With HSE, we obtain for a (010) slab of VP₄ (C2/c) (terminated by 2 P, with 2 P and V beneath, from the bulk band edges) an electron affinity of 4.25 eV.

Calculations on v_Sb–Be_Ga in GaSb with HSE yield a net spin moment (charge +2) of 0 μB and a net spin moment (charge 0) of 0 μB.

Calculations on RhPoBr (C2/m) with r²SCAN+rVV10 yield a calculated band gap of 0.60 eV.

Calculations on Ge on Te's site in BaGeTeO6 (P-6c2) with r²SCAN with HSE06 band edges yield a transition level above valence band (-1/-2) of 2.88 eV and a transition level below conduction band (-1/-2) of 2.07 eV.